We ran DFT (r2SCAN) on V<sub>La</sub>[0] (site 2 of 2) in La<sub>3</sub>Y<sub>12</sub>Sc [No. 123] (calculated in a cell of 32 atoms) and found that its DOS within ~0.4 eV of E<sub>F</sub> is 1.616 states/eV per atom.